amorphous InGaZnO₄ quenched at 270 K/ps, Ga atom (bonded to 4 O; to 5 O without the defect; 2.37 Å from the defect) at interstitial H (charge -1; as H on metal; nearest metals Zn at 1.6 Å, Ga at 2.4 Å, Ga at 2.6 Å, Zn at 3.3 Å and Zn at 3.4 Å) | HSE06 on r2SCAN geometries (remark: such values missed their lab check; a learned potential made the glass; usually not the lowest form at this charge; includes a lasting rearrangement of the glass) | ⁷¹Ga quadrupolar coupling constant C_Q: -21.1 MHz